Computed values

r²SCAN+rVV10 predicts that AuIK₂ (space group Fm3̄m) has a mean atomic volume of 34 Å³/atom.
r²SCAN+rVV10 gives Cl₆Cs₂U (space group P3̄m1) a bulk elastic modulus of 18 GPa.